Relaxed structures from a DFT study of interstitial H in amorphous In-Ti oxide (In:Ti = 5:1)

They can include metastable forms and reference structures, such as a clean host or a free molecule. Learned potentials proposed many of the starting structures, and made any amorphous part.

A periodic cell (HIn50O95Ti10, charge -1), relaxed in r2SCAN:
156
Lattice="12.5954 0 0 0 12.5954 0 0 0 12.5954" pbc="T T T"
In 1.161 9.336 0.081
O 10.16 0.004 0.16
In 4.428 10.841 0.251
O 2.227 11.188 0.342
In 11.125 7.355 0.415
In 7.92 12.515 0.422
O 7.894 7.32 0.451
O 8.341 10.483 0.469
In 10.46 10.515 0.501
In 4.783 7.178 0.595
O 12.571 1.053 0.744
O 4.069 1.807 0.7
O 0.672 7.462 0.79
In 1.869 2.041 0.86
O 5.909 12.246 0.897
O 7.715 3.219 0.971
O 10.47 5.359 1.01
In 8.1 5.337 1.128
In 5.346 3.486 1.253
O 5.866 5.52 1.536
In 7.743 8.95 1.681
O 12.56 10.257 1.683
O 2.737 8.523 1.808
O 10.056 8.603 1.762
In 11.011 0.651 2.126
O 0.895 5.476 2.115
O 5.743 8.21 2.194
O 8.49 0.686 2.336
O 4.027 11 2.34
In 1.583 11.475 2.34
In 4.682 0.477 2.425
In 11.688 4.269 2.374
O 2.471 0.771 2.535
O 3.595 3.624 2.508
O 0.863 3.094 2.674
Ti 1.636 7.316 2.667
O 10.337 11.248 2.655
O 10.467 2.562 2.861
O 5.987 2.303 2.968
In 8.127 2.678 2.957
O 3.103 6.15 2.962
Ti 2.197 4.477 3.227
O 7.955 4.975 3.15
In 11.279 9.444 3.308
In 6.067 6.343 3.518
In 4.187 9.236 3.479
O 7.518 9.958 3.53
O 12.583 0.134 3.57
O 12.568 7.809 3.628
In 8.663 11.745 3.707
O 1.973 10.565 4.146
In 1.415 1.631 4.163
O 11.015 4.827 4.308
O 4.472 0.669 4.546
In 4.731 2.969 4.537
O 7.79 7.244 4.501
O 2.373 8.034 4.453
O 5.106 4.997 4.797
O 5.032 7.716 4.802
O 2.669 3.143 4.873
O 1.492 5.388 4.87
In 8.959 5.455 4.892
O 10.442 0.409 5.032
O 8.541 3.167 4.987
Ti 7.96 8.963 5.04
O 9.746 9.309 4.964
In 10.667 2.714 5.093
O 12.099 10.462 5.184
In 3.485 6.266 5.346
Ti 1.235 9.201 5.308
O 4.713 10.338 5.266
In 12.19 6.306 5.409
O 7.777 12.341 5.372
Ti 12.155 12.262 5.401
O 0.026 2.413 5.626
In 3.165 11.65 5.635
O 1.419 0.196 5.865
In 5.961 0.351 6.05
O 10.182 6.622 6.128
O 12.584 8.187 6.302
O 5.615 2.581 6.473
In 1.405 3.827 6.527
O 7.196 9.418 6.634
In 5.013 8.84 6.716
O 2.081 9.972 6.704
In 10.85 9.274 6.814
In 9.342 0.262 6.858
O 7.911 5.147 6.874
In 7.715 3.026 7.045
O 9.864 2.414 7.07
O 3.384 7.449 7.061
O 3.191 4.828 7.239
O 12.566 5.171 7.176
O 4.333 12.492 7.182
O 11.802 12.421 7.343
O 7.449 0.971 7.518
O 9.642 10.925 7.525
In 0.962 0.712 7.999
O 2.142 2.398 7.996
O 5.973 7.42 8.024
In 4.252 3.029 8.078
In 9.649 6.24 8.071
Ti 6.692 5.831 8.162
O 9.526 8.354 8.263
Ti 2.762 6.38 8.439
In 8.068 9.893 8.644
O 11.967 9.908 8.624
In 1.523 9.611 8.684
O 4.436 9.657 8.664
O 5.643 4.528 8.806
O 1.362 7.518 8.806
H 11.367 7.246 8.918
O 2.149 11.811 8.869
In 4.547 11.69 9.035
In 10.293 2.611 9.1
O 9.737 0.487 9.165
O 10.594 4.756 9.244
In 12.534 5.904 9.155
O 6.852 11.547 9.18
Ti 10.867 11.589 9.185
O 8.058 2.732 9.269
Ti 7.23 0.76 9.419
O 5.451 1.288 9.37
O 7.986 6.162 9.379
O 12.352 2.052 9.572
O 1.717 5.031 9.633
O 3.902 6.71 9.755
O 3.654 3.216 10.121
In 5.206 8.336 10.087
In 10.825 8.713 10.053
O 9.735 10.525 10.148
In 1.552 3.03 10.206
O 7.343 8.673 10.29
O 12.182 12.044 10.456
O 1.755 9.748 10.736
In 4.658 4.972 10.785
In 1.811 11.863 10.96
O 4.161 11.999 11.047
Ti 7.855 7.101 11.13
O 9.801 7.241 11.204
O 7.54 0.965 11.269
O 2.123 1.282 11.337
In 4.422 1.56 11.264
O 10.169 2.785 11.314
O 5.997 6.572 11.332
In 7.81 3.068 11.399
In 10.449 4.89 11.406
O 12.209 6.016 11.362
In 11.543 1.156 11.541
O 8.374 5.075 11.645
O 5.717 3.382 11.745
O 11.626 9.196 11.941
O 4.707 8.969 12.04
O 1.086 3.6 12.252
In 1.399 5.623 12.444
O 3.456 5.737 12.419

A periodic cell (HIn50O95Ti10, charge -1), relaxed in HSE06:
156
Lattice="12.5954 0 0 0 12.5954 0 0 0 12.5954" pbc="T T T"
In 1.112 9.367 0.082
O 10.185 0.032 0.229
In 4.414 10.825 0.253
O 2.226 11.175 0.336
O 7.881 7.312 0.446
In 11.118 7.362 0.433
In 7.908 12.505 0.431
O 8.38 10.492 0.485
In 10.482 10.545 0.545
In 4.856 7.172 0.55
O 0.019 1.122 0.742
O 4.157 1.693 0.68
O 0.66 7.494 0.799
In 1.941 2.105 0.88
O 7.708 3.229 0.969
O 10.457 5.37 1.014
O 5.932 12.118 0.958
In 8.082 5.329 1.123
In 5.264 3.499 1.225
O 5.851 5.51 1.536
In 7.751 8.954 1.661
O 12.542 10.329 1.682
O 10.069 8.624 1.776
O 2.667 8.569 1.882
O 3.281 3.694 2.039
In 11.102 0.66 2.142
O 0.806 5.505 2.131
O 5.747 8.215 2.171
O 3.98 10.995 2.35
In 4.703 0.449 2.426
O 8.305 0.685 2.356
In 11.612 4.267 2.403
In 1.644 11.464 2.351
O 2.481 0.792 2.543
O 0.749 3.111 2.719
Ti 1.596 7.347 2.694
O 10.32 11.301 2.701
O 5.883 2.392 2.946
O 10.419 2.521 2.872
In 8.077 2.684 2.952
O 3.028 6.144 2.969
Ti 2.131 4.478 3.145
O 7.954 4.98 3.147
In 11.268 9.49 3.325
In 6.071 6.335 3.509
In 4.171 9.212 3.468
O 7.565 9.918 3.534
O 0.006 0.131 3.597
O 12.57 7.885 3.639
In 8.597 11.755 3.675
In 1.396 1.646 4.15
O 1.939 10.568 4.176
O 10.972 4.81 4.33
O 7.772 7.218 4.534
O 2.343 8.031 4.481
O 4.546 0.648 4.556
In 4.759 2.924 4.621
O 2.703 3.181 4.702
O 5.038 4.963 4.689
O 5.005 7.678 4.761
O 1.438 5.38 4.873
In 8.928 5.423 4.915
O 8.515 3.142 4.987
Ti 7.994 8.929 5.046
O 9.768 9.25 4.985
O 10.496 0.438 5.094
In 10.661 2.698 5.1
O 12.084 10.481 5.212
In 3.449 6.245 5.301
Ti 1.211 9.195 5.311
O 4.677 10.281 5.256
In 12.164 6.288 5.446
O 7.803 12.333 5.387
Ti 12.182 12.267 5.432
O 0.041 2.442 5.623
In 3.162 11.61 5.663
O 1.451 0.214 5.859
In 5.991 0.316 6.084
O 10.158 6.556 6.156
O 12.553 8.181 6.295
O 5.613 2.566 6.521
In 1.4 3.851 6.492
O 7.222 9.406 6.615
In 5.034 8.796 6.691
O 2.038 9.959 6.719
In 10.862 9.296 6.83
In 9.355 0.265 6.868
O 7.878 5.108 6.888
O 3.406 7.422 7.028
O 9.866 2.431 7.082
In 7.732 3.006 7.069
O 3.195 4.829 7.175
O 12.575 5.181 7.203
O 4.375 12.408 7.184
O 11.862 12.411 7.366
O 7.465 0.963 7.534
O 9.664 10.937 7.529
O 2.166 2.411 7.93
In 1.005 0.726 8
O 6.012 7.38 7.966
In 4.229 3.091 8.066
In 9.675 6.245 8.101
Ti 6.71 5.814 8.18
O 9.552 8.359 8.272
Ti 2.774 6.387 8.406
O 4.538 9.639 8.648
In 8.089 9.895 8.636
O 11.96 9.911 8.649
In 1.487 9.621 8.698
O 5.641 4.531 8.811
O 1.398 7.525 8.795
O 2.158 11.816 8.878
H 11.39 7.258 8.966
O 9.782 0.498 9.148
In 10.323 2.615 9.108
In 4.591 11.656 9.051
In 12.563 5.915 9.177
O 6.898 11.55 9.191
Ti 10.89 11.602 9.191
O 8.069 2.709 9.295
O 10.614 4.761 9.262
Ti 7.246 0.758 9.441
O 5.485 1.248 9.405
O 8.013 6.156 9.381
O 1.749 5.016 9.548
O 12.39 2.062 9.571
O 3.939 6.704 9.692
O 3.663 3.209 10.1
In 5.228 8.322 10.084
In 10.806 8.734 10.076
O 9.747 10.549 10.134
In 1.564 3.048 10.211
O 7.369 8.646 10.276
O 12.175 12.066 10.477
O 1.716 9.771 10.741
In 4.636 4.983 10.772
In 1.829 11.88 10.962
O 4.166 11.975 11.043
Ti 7.878 7.089 11.119
In 4.412 1.548 11.241
O 9.806 7.247 11.221
O 7.56 0.965 11.29
O 2.157 1.294 11.335
O 10.205 2.788 11.308
O 6.016 6.566 11.304
In 7.791 3.073 11.41
In 10.464 4.886 11.416
O 12.232 5.99 11.382
In 11.56 1.167 11.567
O 8.391 5.068 11.646
O 5.695 3.409 11.744
O 4.726 8.969 12.028
O 11.597 9.207 11.963
O 1.16 3.626 12.231
O 3.446 5.842 12.355
In 1.405 5.634 12.518

A periodic cell (HIn50O95Ti10, charge -1), relaxed in r2SCAN:
156
Lattice="12.5954 0 0 0 12.5954 0 0 0 12.5954" pbc="T T T"
O 9.953 0.203 0.196
In 4.505 11.031 0.184
In 1.296 9.427 0.271
In 10.07 10.576 0.308
In 7.75 0.148 0.412
O 5.639 0.315 0.539
O 0.03 0.878 0.512
O 7.761 7.438 0.46
In 1.586 2.295 0.566
In 4.624 7.242 0.609
O 0.795 7.42 0.571
O 7.987 10.676 0.565
O 2.31 11.334 0.557
O 3.639 2.204 0.679
H 11.429 3.131 0.693
O 7.896 3.219 0.936
O 10.326 5.605 0.884
In 7.975 5.392 1.038
In 11.212 7.473 0.992
In 5.047 3.589 1.326
O 5.749 5.537 1.513
O 2.876 8.518 1.638
O 9.85 8.841 1.828
In 7.636 9.034 1.79
In 11.197 0.704 2.019
In 11.512 4.167 2.099
O 0.704 5.551 2.085
O 4.869 10.949 2.234
O 5.725 8.131 2.267
O 0.532 9.764 2.29
O 0.978 3.067 2.498
Ti 1.434 7.402 2.47
O 10.482 11.351 2.476
In 5.273 0.419 2.646
O 7.759 0.516 2.556
In 1.71 11.513 2.574
O 2.974 6.321 2.819
O 10.253 2.325 2.903
In 8.06 2.65 2.92
O 3.587 3.734 2.923
O 5.899 2.514 3.023
Ti 2.064 4.685 3.021
O 7.859 5.156 3.102
O 3.043 0.479 3.212
O 12.056 7.479 3.153
In 4.139 9.295 3.211
O 0.238 0.258 3.409
In 11.248 9.488 3.39
In 6.104 6.453 3.512
O 7.675 9.946 3.675
In 8.844 11.753 3.712
In 1.605 1.815 4.038
O 11.019 4.692 4.085
O 2.638 10.509 4.236
O 1.847 7.937 4.319
O 5.351 0.209 4.721
In 4.787 3.249 4.702
O 7.677 7.379 4.684
O 1.626 5.099 4.77
In 8.888 5.45 4.84
O 10.538 0.429 4.944
O 8.491 3.238 4.921
O 5.049 5.346 4.882
O 4.673 8.225 4.884
O 12.415 10.639 4.946
In 10.655 2.696 5.011
In 12.152 6.265 5.142
O 9.922 9.367 5.052
In 3.327 6.51 5.167
Ti 8.06 9.028 5.318
In 3.395 12.251 5.285
Ti 12.299 12.425 5.34
O 2.993 2.48 5.43
Ti 1.243 9.373 5.353
O 0.07 2.336 5.478
O 8.365 11.638 5.663
O 1.475 0.128 5.933
O 10.241 6.371 6.022
O 12.466 8.253 6.003
In 6.434 11.98 6.287
In 1.477 3.683 6.512
O 6.629 9.807 6.503
O 5.624 2.862 6.572
O 7.772 5.191 6.846
O 2.159 9.819 6.775
In 7.682 2.996 6.94
O 0.113 5.212 6.93
In 4.576 9.046 6.879
O 4.472 11.487 6.917
In 9.595 0.156 6.997
O 9.864 2.384 6.996
O 3.236 7.369 7.021
In 10.818 9.126 7.037
O 8.694 8.356 7.176
O 11.765 12.412 7.205
O 7.521 0.871 7.365
O 3.101 4.779 7.37
In 9.391 6.375 7.912
O 9.64 10.742 7.957
In 0.824 0.67 8.104
O 2.081 2.322 8.09
In 4.258 3.115 8.132
Ti 6.54 6.004 8.086
O 5.8 7.649 8.059
Ti 2.64 6.352 8.447
In 7.764 9.755 8.47
O 10.938 7.617 8.577
In 12.325 6.023 8.798
O 1.253 7.579 8.808
In 1.634 9.649 8.811
O 12.038 9.998 8.818
O 5.605 4.713 8.876
O 3.996 9.637 8.91
O 2.111 11.856 8.942
In 10.215 2.721 9.014
O 6.675 11.556 8.961
In 4.336 11.741 8.994
O 7.926 2.685 9.141
O 10.468 4.879 9.103
O 9.836 0.47 9.238
O 5.265 1.254 9.21
Ti 7.082 0.808 9.279
O 7.814 6.376 9.307
O 12.241 2.115 9.48
Ti 10.795 11.43 9.469
O 1.477 5.139 9.615
O 3.73 6.706 9.792
In 1.492 3.084 10.049
O 3.629 3.308 10.157
In 5.075 8.341 10.152
O 7.223 8.828 10.276
In 11.28 8.591 10.429
O 12.183 12.177 10.508
O 9.954 10.429 10.699
In 4.695 5.009 10.842
O 1.569 9.866 10.894
O 12.072 6.46 10.996
O 4.04 12.09 11.022
O 7.474 0.982 11.095
Ti 7.812 7.264 11.141
In 1.697 11.965 11.098
O 2.051 1.383 11.222
O 10.045 2.984 11.155
O 9.637 7.434 11.156
In 7.801 3.11 11.347
In 10.347 5.214 11.286
In 4.369 1.619 11.382
O 5.871 6.693 11.367
In 11.331 1.292 11.453
O 8.236 5.178 11.544
O 5.713 3.358 11.83
In 1.365 5.827 11.795
O 0.844 3.828 11.968
O 4.654 9.089 12.08
O 3.358 5.709 12.41
O 11.679 9.273 12.407

A periodic cell (HIn50O95Ti10, charge -1), relaxed in HSE06:
156
Lattice="12.5954 0 0 0 12.5954 0 0 0 12.5954" pbc="T T T"
O 9.949 0.174 0.204
In 4.466 11.022 0.177
In 1.252 9.439 0.273
In 10.068 10.572 0.3
In 7.725 0.111 0.396
O 7.762 7.429 0.437
O 12.59 0.957 0.54
O 5.623 0.285 0.554
In 1.592 2.32 0.581
In 4.65 7.234 0.588
O 0.785 7.423 0.582
O 7.996 10.658 0.588
O 2.289 11.341 0.551
O 3.646 2.225 0.675
H 11.47 3.202 0.721
O 10.335 5.628 0.879
O 7.842 3.232 0.959
In 7.989 5.393 1.035
In 11.222 7.481 1.028
In 5.107 3.56 1.321
O 5.766 5.526 1.491
O 2.836 8.53 1.647
O 9.85 8.848 1.83
In 7.642 9.004 1.78
In 11.182 0.691 2.042
In 11.542 4.204 2.124
O 0.745 5.548 2.105
O 0.459 9.856 2.237
O 4.82 10.939 2.219
O 5.717 8.113 2.264
O 7.748 0.503 2.522
O 1.045 3.07 2.534
Ti 1.455 7.384 2.468
O 10.446 11.359 2.506
In 5.232 0.404 2.645
In 1.694 11.528 2.566
O 2.979 6.341 2.827
O 10.241 2.309 2.913
In 8.065 2.611 2.921
O 3.647 3.81 2.889
Ti 2.097 4.678 3.045
O 5.897 2.489 3.051
O 7.877 5.199 3.098
O 12.063 7.498 3.14
O 3.034 0.468 3.232
In 4.119 9.287 3.192
O 0.234 0.264 3.419
In 11.238 9.501 3.392
In 6.112 6.432 3.481
O 7.658 9.884 3.686
In 8.761 11.692 3.657
In 1.606 1.795 4.086
O 11.033 4.69 4.09
O 2.595 10.486 4.218
O 1.819 7.949 4.309
O 5.333 0.109 4.701
In 4.791 3.303 4.695
O 7.651 7.349 4.725
O 1.646 5.144 4.769
O 8.492 3.233 4.913
O 5.044 5.392 4.873
In 8.868 5.42 4.857
O 4.647 8.289 4.894
O 12.404 10.636 4.949
O 10.609 0.458 4.982
In 10.667 2.693 5.015
O 9.898 9.347 5.052
In 12.139 6.272 5.15
In 3.326 6.563 5.152
Ti 8.066 8.973 5.335
In 3.394 12.152 5.276
Ti 12.304 12.414 5.341
O 2.982 2.601 5.393
Ti 1.217 9.369 5.361
O 0.08 2.389 5.498
O 8.372 11.764 5.61
O 1.509 0.171 5.892
O 10.224 6.326 6.028
O 12.433 8.258 5.99
In 6.446 11.975 6.277
In 1.486 3.733 6.505
O 6.683 9.82 6.517
O 5.621 2.873 6.562
O 2.079 9.846 6.784
In 7.681 2.969 6.948
O 7.771 5.159 6.865
O 0.135 5.257 6.934
In 4.62 9.027 6.893
O 4.492 11.46 6.925
In 9.619 0.164 6.996
O 9.853 2.381 7.002
O 3.218 7.394 7.011
In 10.806 9.117 7.041
O 8.703 8.348 7.192
O 11.817 12.402 7.206
O 7.508 0.852 7.394
O 3.106 4.8 7.398
In 9.399 6.356 7.923
O 9.656 10.749 7.937
O 5.805 7.601 8.024
In 0.868 0.692 8.06
O 2.081 2.354 8.077
In 4.255 3.133 8.122
Ti 6.543 5.975 8.089
Ti 2.648 6.366 8.438
In 7.796 9.775 8.483
O 10.942 7.604 8.568
In 12.336 6.028 8.807
O 1.266 7.583 8.823
In 1.618 9.649 8.826
O 12.025 9.983 8.848
O 5.609 4.698 8.88
O 4.02 9.627 8.902
O 2.112 11.867 8.941
In 10.23 2.706 9.022
O 6.687 11.552 9.001
In 4.341 11.725 8.998
O 10.486 4.865 9.109
O 9.887 0.457 9.22
O 5.266 1.241 9.213
O 7.936 2.657 9.152
Ti 7.061 0.802 9.287
O 7.815 6.347 9.3
O 12.256 2.101 9.492
Ti 10.817 11.42 9.479
O 1.484 5.15 9.619
O 3.755 6.702 9.754
In 1.492 3.09 10.052
O 3.629 3.298 10.146
In 5.079 8.332 10.151
O 7.221 8.796 10.244
In 11.24 8.572 10.424
O 12.165 12.15 10.562
O 9.942 10.43 10.679
In 4.684 5.002 10.835
O 1.592 9.883 10.906
O 12.063 6.454 10.992
O 4.038 12.099 11.018
O 7.477 0.978 11.103
Ti 7.804 7.24 11.116
O 9.607 7.41 11.104
In 1.696 11.976 11.087
O 2.041 1.388 11.239
O 10.054 2.969 11.164
In 10.35 5.209 11.288
O 5.876 6.68 11.347
In 4.343 1.625 11.381
In 7.8 3.098 11.352
In 11.325 1.275 11.463
O 8.249 5.156 11.551
O 5.709 3.352 11.815
In 1.36 5.844 11.788
O 0.888 3.846 11.969
O 4.674 9.084 12.079
O 3.357 5.769 12.365
O 11.643 9.246 12.387
